Relaxed structures from a DFT study of CH3CH(CH3)NH2 adsorbed on Al-terminated NiAl(100)

They can include metastable forms and reference structures, such as a clean host or a free molecule. Learned potentials proposed many of the starting structures, and made any amorphous part.

A slab (Al48C3H9NNi36), relaxed in rev-vdW-DF2 with the first 48 atoms held:
97
Lattice="10.3862 0 0 -3.9947 9.5872 0 0 0 27.5" pbc="T T F"
Al 1.997 0.4 6
Al 5.992 1.198 6
Al -0.399 1.997 6
Al 3.595 2.796 6
Al 7.59 3.595 6
Al 1.198 4.394 6
Al 5.193 5.193 6
Al -1.198 5.992 6
Al 2.796 6.791 6
Al 6.791 7.59 6
Al 0.399 8.389 6
Al 4.394 9.188 6
Ni 0 0 7.44
Ni 3.995 0.799 7.44
Ni 7.989 1.598 7.44
Ni 1.598 2.397 7.44
Ni 5.593 3.196 7.44
Ni -0.799 3.995 7.44
Ni 3.196 4.794 7.44
Ni 7.19 5.593 7.44
Ni 0.799 6.392 7.44
Ni 4.794 7.19 7.44
Ni -1.598 7.989 7.44
Ni 2.397 8.788 7.44
Al 1.997 0.4 8.881
Al 5.992 1.198 8.881
Al -0.399 1.997 8.881
Al 3.595 2.796 8.881
Al 7.59 3.595 8.881
Al 1.198 4.394 8.881
Al 5.193 5.193 8.881
Al -1.198 5.992 8.881
Al 2.796 6.791 8.881
Al 6.791 7.59 8.881
Al 0.399 8.389 8.881
Al 4.394 9.188 8.881
Ni 0 0 10.321
Ni 3.995 0.799 10.321
Ni 7.989 1.598 10.321
Ni 1.598 2.397 10.321
Ni 5.593 3.196 10.321
Ni -0.799 3.995 10.321
Ni 3.196 4.794 10.321
Ni 7.19 5.593 10.321
Ni 0.799 6.392 10.321
Ni 4.794 7.19 10.321
Ni -1.598 7.989 10.321
Ni 2.397 8.788 10.321
Al 1.988 0.411 11.779
Al 5.978 1.188 11.774
Al -0.399 2 11.795
Al 3.585 2.785 11.778
Al 7.601 3.586 11.761
Al 1.197 4.373 11.777
Al 5.195 5.188 11.751
Al -1.201 6.014 11.773
Al 2.795 6.789 11.756
Al 6.796 7.605 11.781
Al 0.397 8.393 11.776
Al 4.416 9.194 11.779
Ni 5.607 3.192 13.196
Ni 3.207 4.798 13.211
Ni 7.19 5.578 13.197
Ni 0.811 6.373 13.209
Ni 4.787 7.164 13.201
Ni 2.43 8.778 13.223
Ni 0.035 0.008 13.341
Ni 3.96 0.784 13.29
Ni 7.941 1.584 13.256
Ni 1.606 2.382 13.347
Ni -0.817 4.056 13.256
Ni -1.604 8.044 13.289
Al 5.957 1.185 14.647
Al -0.464 2.048 14.598
Al 3.648 2.841 14.617
Al 7.57 3.605 14.62
Al 1.206 4.411 14.627
Al 5.201 5.183 14.617
Al -1.213 6.045 14.648
Al 2.811 6.776 14.62
Al 6.756 7.526 14.624
Al 0.462 8.346 14.605
Al 4.406 9.164 14.633
Al 2.001 0.418 14.701
N 2.133 0.185 16.728
H -1.91 8.745 16.826
H 3.096 0.44 16.996
H 0.265 1.091 17.059
H 2.063 2.792 17.438
C 1.149 0.83 17.673
C 1.752 2.104 18.241
H 6.667 8.524 18.29
C -3.276 9.425 18.744
H 2.632 1.878 18.867
H 1.013 2.626 18.864
H -0.038 0.292 19.398
H -2.42 9.12 19.368

A slab (Al48C3H9NNi36), relaxed in rev-vdW-DF2 with the first 48 atoms held:
97
Lattice="10.3862 0 0 -3.9947 9.5872 0 0 0 27.5" pbc="T T F"
Al 1.997 0.4 6
Al 5.992 1.198 6
Al -0.399 1.997 6
Al 3.595 2.796 6
Al 7.59 3.595 6
Al 1.198 4.394 6
Al 5.193 5.193 6
Al -1.198 5.992 6
Al 2.796 6.791 6
Al 6.791 7.59 6
Al 0.399 8.389 6
Al 4.394 9.188 6
Ni 0 0 7.44
Ni 3.995 0.799 7.44
Ni 7.989 1.598 7.44
Ni 1.598 2.397 7.44
Ni 5.593 3.196 7.44
Ni -0.799 3.995 7.44
Ni 3.196 4.794 7.44
Ni 7.19 5.593 7.44
Ni 0.799 6.392 7.44
Ni 4.794 7.19 7.44
Ni -1.598 7.989 7.44
Ni 2.397 8.788 7.44
Al 1.997 0.4 8.881
Al 5.992 1.198 8.881
Al -0.399 1.997 8.881
Al 3.595 2.796 8.881
Al 7.59 3.595 8.881
Al 1.198 4.394 8.881
Al 5.193 5.193 8.881
Al -1.198 5.992 8.881
Al 2.796 6.791 8.881
Al 6.791 7.59 8.881
Al 0.399 8.389 8.881
Al 4.394 9.188 8.881
Ni 0 0 10.321
Ni 3.995 0.799 10.321
Ni 7.989 1.598 10.321
Ni 1.598 2.397 10.321
Ni 5.593 3.196 10.321
Ni -0.799 3.995 10.321
Ni 3.196 4.794 10.321
Ni 7.19 5.593 10.321
Ni 0.799 6.392 10.321
Ni 4.794 7.19 10.321
Ni -1.598 7.989 10.321
Ni 2.397 8.788 10.321
Al 2.001 0.38 11.777
Al 5.995 1.197 11.752
Al -0.396 2.021 11.774
Al 3.591 2.797 11.754
Al 7.6 3.613 11.779
Al 1.19 4.391 11.786
Al 5.212 5.206 11.775
Al -1.209 5.986 11.781
Al 2.779 6.787 11.778
Al 6.788 7.584 11.793
Al 0.395 8.38 11.776
Al 4.402 9.181 11.759
Ni -0.007 0.035 13.214
Ni 4.003 0.819 13.207
Ni 7.991 1.592 13.199
Ni 1.621 2.359 13.248
Ni 5.586 3.184 13.196
Ni 3.218 4.79 13.197
Ni 2.419 8.798 13.205
Ni -0.795 4.025 13.335
Ni 7.203 5.608 13.348
Ni 0.746 6.38 13.288
Ni 4.744 7.19 13.276
Ni -1.583 7.947 13.304
Al 2.011 0.368 14.644
Al 5.998 1.2 14.618
Al -0.398 2.002 14.633
Al 3.615 2.794 14.62
Al 7.551 3.54 14.603
Al 1.269 4.359 14.625
Al 5.178 5.177 14.624
Al 6.739 7.647 14.624
Al 0.448 8.45 14.603
Al 4.387 9.21 14.621
Al -1.216 5.984 14.708
Al 2.745 6.778 14.651
N -0.954 6.149 16.73
H 0.074 6.245 16.792
H -1.329 7.068 17.012
H -1.446 4.148 17.129
H 6.872 5.55 17.354
C -1.414 5.092 17.704
C 7.574 5.432 18.194
H 0.592 4.689 18.445
H 7.196 4.626 18.84
C -0.405 4.947 18.836
H 7.58 6.367 18.779
H -0.326 5.88 19.417
H -0.718 4.144 19.518

A slab (Al48C3H9NNi36), relaxed in rev-vdW-DF2 with the first 48 atoms held:
97
Lattice="10.3862 0 0 -3.9947 9.5872 0 0 0 27.5" pbc="T T F"
Al 1.997 0.4 6
Al 5.992 1.198 6
Al -0.399 1.997 6
Al 3.595 2.796 6
Al 7.59 3.595 6
Al 1.198 4.394 6
Al 5.193 5.193 6
Al -1.198 5.992 6
Al 2.796 6.791 6
Al 6.791 7.59 6
Al 0.399 8.389 6
Al 4.394 9.188 6
Ni 0 0 7.44
Ni 3.995 0.799 7.44
Ni 7.989 1.598 7.44
Ni 1.598 2.397 7.44
Ni 5.593 3.196 7.44
Ni -0.799 3.995 7.44
Ni 3.196 4.794 7.44
Ni 7.19 5.593 7.44
Ni 0.799 6.392 7.44
Ni 4.794 7.19 7.44
Ni -1.598 7.989 7.44
Ni 2.397 8.788 7.44
Al 1.997 0.4 8.881
Al 5.992 1.198 8.881
Al -0.399 1.997 8.881
Al 3.595 2.796 8.881
Al 7.59 3.595 8.881
Al 1.198 4.394 8.881
Al 5.193 5.193 8.881
Al -1.198 5.992 8.881
Al 2.796 6.791 8.881
Al 6.791 7.59 8.881
Al 0.399 8.389 8.881
Al 4.394 9.188 8.881
Ni 0 0 10.321
Ni 3.995 0.799 10.321
Ni 7.989 1.598 10.321
Ni 1.598 2.397 10.321
Ni 5.593 3.196 10.321
Ni -0.799 3.995 10.321
Ni 3.196 4.794 10.321
Ni 7.19 5.593 10.321
Ni 0.799 6.392 10.321
Ni 4.794 7.19 10.321
Ni -1.598 7.989 10.321
Ni 2.397 8.788 10.321
Al 1.985 0.407 11.763
Al 6.002 1.212 11.782
Al -0.399 1.994 11.796
Al 3.614 2.806 11.775
Al 7.601 3.584 11.78
Al 1.179 4.388 11.778
Al 5.198 5.187 11.776
Al -1.203 5.979 11.779
Al 2.795 6.792 11.754
Al 6.792 7.57 11.774
Al 0.394 8.394 11.751
Al 4.393 9.211 11.776
Ni 3.983 0.8 13.2
Ni 3.168 4.804 13.22
Ni 0.804 6.414 13.202
Ni 4.775 7.212 13.2
Ni -1.604 8.002 13.199
Ni 2.378 8.783 13.207
Ni 7.984 1.616 13.346
Ni 1.649 2.41 13.252
Ni 5.638 3.215 13.304
Ni -0.825 3.991 13.335
Ni 7.2 5.539 13.284
Ni 6.403 9.526 13.264
Al 2.014 0.389 14.619
Al 5.944 1.151 14.628
Al -0.332 1.953 14.601
Al 3.633 2.809 14.643
Al 1.195 4.416 14.633
Al 5.132 5.244 14.604
Al -1.164 6.056 14.622
Al 2.78 6.805 14.618
Al 0.387 8.397 14.617
Al 4.377 9.17 14.626
Al 7.603 3.581 14.707
Al 6.796 7.534 14.651
N 7.426 3.829 16.728
H 7.238 4.844 16.791
H 6.546 3.372 17.017
H -0.923 3.488 17.102
H 8.211 1.331 17.399
C 8.528 3.467 17.693
C 8.298 2.059 18.221
H -1.586 5.513 18.377
H 7.377 2.013 18.826
C -1.766 4.511 18.798
H 9.141 1.754 18.856
H 7.693 4.54 19.393
H -0.932 4.275 19.473

A slab (Al48C3H9NNi36), relaxed in rev-vdW-DF2 with the first 48 atoms held:
97
Lattice="10.3862 0 0 -3.9947 9.5872 0 0 0 27.5" pbc="T T F"
Al 1.997 0.4 6
Al 5.992 1.198 6
Al -0.399 1.997 6
Al 3.595 2.796 6
Al 7.59 3.595 6
Al 1.198 4.394 6
Al 5.193 5.193 6
Al -1.198 5.992 6
Al 2.796 6.791 6
Al 6.791 7.59 6
Al 0.399 8.389 6
Al 4.394 9.188 6
Ni 0 0 7.44
Ni 3.995 0.799 7.44
Ni 7.989 1.598 7.44
Ni 1.598 2.397 7.44
Ni 5.593 3.196 7.44
Ni -0.799 3.995 7.44
Ni 3.196 4.794 7.44
Ni 7.19 5.593 7.44
Ni 0.799 6.392 7.44
Ni 4.794 7.19 7.44
Ni -1.598 7.989 7.44
Ni 2.397 8.788 7.44
Al 1.997 0.4 8.881
Al 5.992 1.198 8.881
Al -0.399 1.997 8.881
Al 3.595 2.796 8.881
Al 7.59 3.595 8.881
Al 1.198 4.394 8.881
Al 5.193 5.193 8.881
Al -1.198 5.992 8.881
Al 2.796 6.791 8.881
Al 6.791 7.59 8.881
Al 0.399 8.389 8.881
Al 4.394 9.188 8.881
Ni 0 0 10.321
Ni 3.995 0.799 10.321
Ni 7.989 1.598 10.321
Ni 1.598 2.397 10.321
Ni 5.593 3.196 10.321
Ni -0.799 3.995 10.321
Ni 3.196 4.794 10.321
Ni 7.19 5.593 10.321
Ni 0.799 6.392 10.321
Ni 4.794 7.19 10.321
Ni -1.598 7.989 10.321
Ni 2.397 8.788 10.321
Al 1.975 0.393 11.779
Al 5.995 1.194 11.776
Al -0.405 1.982 11.782
Al 3.596 2.798 11.756
Al 7.593 3.573 11.774
Al 1.196 4.4 11.751
Al 5.194 5.213 11.776
Al -1.21 6.001 11.761
Al 2.806 6.802 11.777
Al 6.79 7.587 11.795
Al 0.414 8.399 11.774
Al 4.404 9.176 11.779
Ni 3.961 0.809 13.223
Ni 1.604 2.423 13.202
Ni 5.581 3.212 13.209
Ni -0.798 4.009 13.198
Ni 3.184 4.789 13.21
Ni 0.783 6.395 13.195
Ni 7.995 1.542 13.291
Ni 7.209 5.531 13.255
Ni 4.786 7.204 13.347
Ni -1.55 8.004 13.257
Ni 2.432 8.803 13.288
Ni 6.356 9.578 13.341
Al 1.985 0.424 14.634
Al 5.929 1.239 14.606
Al -0.364 2.06 14.625
Al 3.581 2.812 14.62
Al 7.604 3.541 14.647
Al 1.19 4.405 14.617
Al 5.186 5.174 14.627
Al -1.179 5.983 14.62
Al 2.743 6.746 14.614
Al 6.855 7.539 14.598
Al 0.435 8.402 14.647
Al 4.39 9.166 14.702
N 4.256 9.39 16.73
H 8.325 0.828 16.837
H 3.285 9.157 16.991
H 6.1 8.437 17.068
H 4.263 6.772 17.416
C 5.217 8.712 17.677
C 4.58 7.446 18.227
H -0.266 0.991 18.324
C 9.653 0.095 18.763
H 3.7 7.686 18.847
H 5.303 6.903 18.853
H 8.799 0.41 19.384
H 6.4 9.203 19.419
